## thorium tin iodide (ThSnI<sub>6</sub>) (P-31c), substitutional Sc impurity at the Th site, substituted fraction x = 1/4
r²SCAN results
substitution energy: 1.9 eV

## monoclinic Ga<sub>2</sub>S<sub>3</sub> (Cc), substitutional Sb impurity at the S site (site 1 of 3), substituted fraction x = 1/24
optB88-vdW results
remark: doubtful: it includes the strain energy of another functional's geometry
substitution energy: 2.6 eV